First-principles data

amorphous InGaZnO$_4$, O atom (bonded to 2 In, 1 Ga and 1 Zn; 3.99 Å from the defect) at interstitial H (charge -1; as a hydroxyl; nearest metals Zn at 2.2 Å, Ga at 2.2 Å, Ga at 2.6 Å, Zn at 2.8 Å and In at 3.1 Å)
functional: LAK on r2SCAN geometries
remark: such values missed their lab check; a learned potential made the glass; metals trap two of the electrons, and in HSE06 such forms are almost never as stable as charge +1; includes a lasting rearrangement of the glass
quadrupole coupling C_Q of ¹⁷O: 3.23 MHz